Ni atom inserted into amorphous Y2Si2O7, in charge state +1, EF = (E_VBM + E_CBM)/2, averaged over the most favourable site per cell by PBEsol on r2SCAN geometries (remark: not checked against measurements; a learned potential made the glass) -> solution energy (against bulk Ni) 1.83 eV, solution energy (against a free Ni atom) -3.63 eV
reaction Al(CH3)3* → Al(CH3)2* + CH3* on Al/Co-terminated CoAl(110) precovered with 3.3 PF3 per nm², surface cell area 0.91 nm² by harmonic transition-state theory on rev-vdW-DF2 (remark: this method missed its lab check on clean surfaces' barriers; no saddle, as the path falls straight to the products; DFT didn't follow the whole path) -> log10 of the reaction probability per collision from the gas (300 °C, if the layer doesn't block it) -2.0